TASK run on AuGaSe2 (P-4m2), on the lattice of AgGaSe2 finished: calculated band gap = 0.00 eV